crystal, symmetry, functional, cell parameter a [Å], length of lattice vector b [Å], lattice constant c [Å]
inverse spinel MgFe2O4, "Imma, no. 74", AM05, 5.824, 5.957, 8.209